compound, space group, functional, formation energy [eV atom⁻¹]
Cu7TiV8O32, P1, r2SCAN+U+rVV10, -1.69